First-principles data

Crystal & Symmetry & Case & Method & Remark & Result \\
\hline
Fe6NiIrAl8 & I4/mmm & - & BEEF-vdW & doubtful & magnetic moment per atom 0.20 μ_B/atom \\
SrLi$_2$GeSe$_4$ & I$\bar{4}$2m & at 0.5 GPa & DFT-LDA & - & effective mass of electrons 0.34 m₀ \\
TaYCdSrO$_6$ & F$\bar{4}$3m & - & SCAN & - & effective mass of electrons 0.85 m₀ \\
Ni$_5$Ti & Cmmm & +1.5% biaxial strain in the (001) plane, other dimensions held & GGA-PBEsol & - & DOS near E$_F$ (about ±0.2 eV) 1.101 states/eV per atom; total energy per atom referenced to zero strain 7.146 meV atom⁻¹; half-trace of the in-plane stress tensor (compression negative) 6.628 GPa \\
CrZn$_2$S$_4$ & Aem2 & - & DFT-LDA & doubtful: it includes the strain energy of another functional's geometry & E$_f$ -0.47 eV atom⁻¹ \\
MoZn$_2$O$_4$ & C2/c & - & r²SCAN & doubtful & effective mass of electrons 0.54 m₀ \\
ordered In$_{0.25}$Al$_{0.75}$Sb$_{0.25}$As$_{0.75}$ & Pmm2 & - & SCAN & - & cell volume per atom 25.6 Å^3/atom \\
BeMnSeTe & P3m1 & on the lattice of ZnBeSeTe & PBEsol+DMFT & - & maximum PM-phase persistent d-shell moment 4.448 Bohr magnetons; maximum short-time (τ = 0) d-shell moment 4.495 Bohr magnetons \\
Mn2Ga3 & P4/m & no spin & AM05 & - & theoretical VBM–CBM gap 0.00 eV \\
NbMo$_2$WO$_8$ & P2/m & - & PBEsol+DMFT & - & maximum PM-phase persistent d-shell moment 0.462 Bohr magnetons; maximum short-time (τ = 0) d-shell moment 1.722 Bohr magnetons; QP mass enhancement 1.355 \\
CuLi$_3$Cl$_4$ & R3m & - & GGA-PBEsol & - & reciprocal of the direction-averaged inverse hole effective mass 1.410 m₀; polycrystalline shear modulus in the Voigt-Reuss-Hill approximation 8.66 GPa; aggregate Young's modulus Y (VRH) 23.86 GPa; elastic tensor component C$_{11}$ 49.81 GPa; elastic tensor component C$_{12}$ 28.72 GPa \\
WTa$_2$HfO$_{10}$ & P4 & at 10 GPa & GGA-PBEsol & - & theoretical VBM–CBM gap 1.75 eV \\
Mo$_2$Al$_2$VC$_5$ & R3m & - & SCAN+rVV10 & doubtful: it includes the strain energy of another functional's geometry & E$_f$ 0.04 eV atom⁻¹ \\
Mg3Y3PtAuAl & P-6 & - & HSE & - & theoretical VBM–CBM gap 0.00 eV \\
Pt$_2$Ge$_3$Se$_5$ & R$\bar{3}$m & - & MACE-MPA-0 (machine-learned potential) & - & cell volume per atom 20.9 Å^3/atom \\
BiF3 & Cmcm & - & GW (G₀W₀@r2SCAN) & - & theoretical min. direct gap 7.197 eV; median optical excitation energy 10.51 eV \\